{"formula": "CuCl₂(001)", "case": "reaction Cu* + 2 Cl* + 2 HNMe2(g) → Cu vacancy + Cu(NMe2)2(g) + 2 HCl(g) at a top Cu atom (originally bonded to 4 Cl), in-plane supercell area: 1.67 nm2", "xc": "r²SCAN+rVV10", "remark": "this method missed its lab check on which materials etch; a lower magnetic state may exist", "total reaction energy per atom removed [eV]": 4.61}
{"formula": "(110) surface of α-PdCl₂", "case": "reaction Pd* + 2 Cl* + H(Me2amd)(g) → Pd vacancy + PdCl(Me2amd)(g) + HCl(g) (Me2amd = N,N'-dimethylacetamidinate) at a top Pd atom (originally bonded to 4 Cl), in-plane supercell area: 1.55 nm2", "xc": "rev-vdW-DF2//r²SCAN+rVV10", "remark": "r2SCAN+rVV10 missed its lab check on which materials etch", "total reaction energy per atom removed [eV]": 3.94}
{"formula": "FeCl₂(101̄4)", "case": "reaction Fe* + 2 Cl* + 2 CO(g) → Fe vacancy + FeCl2(CO)2(g) at a top Fe atom (originally bonded to 5 Cl), in-plane supercell area: 1.50 nm2", "xc": "RPBE//r²SCAN+rVV10", "remark": "not checked against measurements; includes a rearrangement of the surface; its electronic state is in doubt; the vacancy's form may be peculiar to r2SCAN+rVV10", "total reaction energy per atom removed [eV]": -1.16}
{"formula": "GaF₃ (011̄2) facet at its site of sixfold coordination", "case": "reaction Ga* + 3 F* + 2 Zn(C2H5)2(g) → Ga vacancy + GaF(C2H5)2(g) + 2 ZnF(C2H5)(g) at a top Ga atom (originally bonded to 6 F), in-plane supercell area: 2.01 nm2", "xc": "ωB97M-V//r²SCAN+rVV10", "remark": "r2SCAN+rVV10 missed its lab check on which materials etch", "total reaction energy per atom removed [eV]": 3.49}
{"formula": "(0001) surface of fluorinated α-Al₂O₃, 10.2 F atoms/nm²", "case": "reaction Al* + 3 F* + iPrOH(g) → Al vacancy + AlF2(OiPr)(g) + HF(g) at a top Al atom (originally bonded to 3 F and 3 O), on a reconstructed surface, cell area 1.37 nm²", "xc": "rev-vdW-DF2//r²SCAN+rVV10", "remark": "r2SCAN+rVV10 missed its lab check on which materials etch; the surface has many rebuilt forms, and lower ones may exist", "total reaction energy per atom removed [eV]": 4.53}
{"formula": "clean SnO₂(110) (rutile)", "case": "reaction Sn* + 4 CF3COOH(g) → Sn vacancy holding 4 H + Sn(CF3COO)4(g) at a top Sn atom (originally bonded to 5 O), in-plane supercell area: 1.29 nm2", "xc": "r²SCAN+rVV10", "remark": "this method missed its lab check on which materials etch; sensitive to the slab's thickness", "total reaction energy per atom removed [eV]": -1.97}
{"formula": "β-phase ZrF₄(100)", "case": "reaction Zr* + 4 F* + 4 CH3COOH(g) → Zr vacancy + Zr(CH3COO)4(g) + 4 HF(g) at a top Zr atom (originally bonded to 6 F), in-plane supercell area: 1.54 nm2", "xc": "ωB97M-V//r²SCAN+rVV10", "remark": "r2SCAN+rVV10 missed its lab check on which materials etch", "total reaction energy per atom removed [eV]": 3.82}
{"formula": "InF₃ (bulk)", "sg": "R-3c", "case": "etch reaction InF3(s) + NMe3(g) → InF3(NMe3)(g)", "xc": "r²SCAN+rVV10", "total reaction energy per atom removed [eV]": 1.86}